{"formula": "zinc-blende SiC", "case": "P_Si–H_i center, 3C polytype, charge +1, spin 1/2, about C3v symmetry, nucleus: C with 1 P at 1.77 Å and 3 Si at 1.92 Å, 1.77 Å from the atom with the most spin, mean of 3 alike", "xc": "r²SCAN on HSE06 geometries", "remark": "this charge is never the stable one", "site spin magnetisation (Voronoi-cell integration) [electrons]": 0.039}